GGA-PBEsol predicts that trigonal ZrPt₃Se₅Te₃ [P3m1] ((0001) biaxial strain, ε = +2%) has an electronic DOS in a window of about ±0.4 eV centered on the Fermi energy of 0.342 states/eV per atom.

GGA-PBE gives Co5Ag6Cu [P3m1] (-3.6% biaxial strain in the (10-10) plane, other dimensions held) an electronic DOS in a window of about ±0.4 eV centered on the Fermi energy of 0.727 states/eV per atom, a DOS spin polarization near E_F of -59.18 %, a maximum atom-resolved spin moment of 1.762 μ_B and an average in-plane stress (tensile positive) of -12.58 GPa.

GGA-PBE predicts that tetragonal Fe₆CoPd₅ [P4/mmm] has an electronic DOS in a window of about ±0.4 eV centered on the Fermi energy of 0.751 states/eV per atom, a DOS spin polarization near E_F of -63.83 % and a maximum atom-resolved spin moment of 2.965 μ_B.

GGA-PBE predicts that monoclinic Ti₃PtSi₄ [P2₁/m] (uniaxial strain ε = +1.2% along [100]) has an electronic DOS in a window of about ±0.4 eV centered on the Fermi energy of 0.522 states/eV per atom, an elastic strain energy of 0.506 meV per atom and an axial stress under uniaxial loading (tensile positive) of 0.890 GPa.